Calculations on one NH3 molecule in OSG (SiCOH) with one methyl group per Si atom (modeled as Si₂₂C₂₂O₃₃H₆₆) with transition-state theory on rev-vdW-DF2 on r2SCAN+rVV10 geometries (remark: not checked against measurements; the glass is a bond-switching model; uncertain by an order of magnitude or more; a real film may be far more permeable; in some cells what the saddle joins is unconfirmed, or the barrier is only a lower bound for its path, or a lower path may be missing, or one of the path's saddles is unconfirmed, so the barrier may be too low, or the top is approximate, as no saddle converged, or the gas only turns or shifts at the saddle) yield a lg P at 25 °C (permeability P in mol/(m·s·Pa), dilute permeant, median over 5 cells) of -17.0, a lg P at 200 °C (permeability P in mol/(m·s·Pa), dilute permeant, median over 5 cells) of -16.2 and a lg P at 400 °C (permeability P in mol/(m·s·Pa), dilute permeant, median over 5 cells) of -15.7. With transition-state theory on rev-vdW-DF2 on r2SCAN+rVV10 geometries, we obtain for one H2O molecule in HfAl₂O₅ (amorphous) (remark: not checked against measurements; a learned potential made the glass; for the intact gas, which may also react with the glass; may be too low, as a cell with no path isn't counted; uncertain by an order of magnitude or more; a real film may be far more permeable; in some cells the gas reacts beyond the saddle) a lg P at 200 °C (permeability P in mol/(m·s·Pa), dilute permeant, median over 2 cells) of -36.9 and a lg P at 400 °C (permeability P in mol/(m·s·Pa), dilute permeant, median over 2 cells) of -30.8. Calculations on one H2 molecule in SiOCN (amorphous, 11 at% H, model formula Si₄₀O₄₀N₁₈C₁₀H₁₄) (at one cell's bottleneck, in a ring of 8 Si, 1 C, 2 N and 5 O atoms, centred 2.15 Å from the nearest atom of the undisturbed glass, closest contact H to H 2.09 Å) with transition-state theory on r2SCAN+rVV10 (remark: not checked against measurements; the glass is a bond-switching model; the top is approximate, as no saddle converged; uncertain by an order of magnitude or more; a real film may be far more permeable) yield a log10 P at 25 °C for that cell (dilute-gas permeability P in mol/(m·s·Pa)) of -14.9, a log10 P at 200 °C for that cell (dilute-gas permeability P in mol/(m·s·Pa)) of -14.1 and a log10 P at 400 °C for that cell (dilute-gas permeability P in mol/(m·s·Pa)) of -13.6. Calculations on one Ne atom in Si₂N₂O (amorphous) with transition-state theory on r2SCAN+rVV10 (remark: not checked against measurements; a learned potential made the glass; uncertain by an order of magnitude or more; a real film may be far more permeable) yield a lg P at 25 °C (permeability P in mol/(m·s·Pa), dilute permeant, median over 5 cells) of -43.8, a lg P at 200 °C (permeability P in mol/(m·s·Pa), dilute permeant, median over 5 cells) of -32.9, a lg P at 400 °C (permeability P in mol/(m·s·Pa), dilute permeant, median over 5 cells) of -27.3 and a lg P at 900 °C (permeability P in mol/(m·s·Pa), dilute permeant, median over 5 cells) of -21.7.